Computed values

According to r2SCAN meta-GGA, the CoSi–In₂AsP(110) interface has an interface energy of 1.67 J/m².